Formula; Space group; Theory; Remark; Elastic Debye temperature [K]
PbHg3TeSe3; Cm, #8; DFT (PBEsol); -; 112.7
Ta2NbN3; Cm, #8; DFT (PBEsol); -; 655.0
CsCP; R3m, #160; HISS+SOC; -; 97.57
Ti3Au; P4/mmm, #123; r2SCAN meta-GGA; -; 322.0
Sr4Mn4Sn3Ge; I4mm; r2SCAN meta-GGA; "not the ground state; doubtful"; 262.2
InAlPAs; R3m, #160; r2SCAN meta-GGA; -; 347.0
Cu3Ir; I4/mmm, #139; HSE06 hybrid DFT; -; 303.1
SrMgAuAg; R3m, #160; DFT (PBEsol); -; 200.6
La2CdCu; P4/mmm, #123; DFT (PBEsol); -; 173.7
CdZn3Si2O8; R-3m; DFT (PBEsol); -; 507.4
HfZrN2; Pmma, #51; DFT (PBEsol); -; 573.5
InAl2P3; I-4m2, #119; r2SCAN meta-GGA; -; 438.3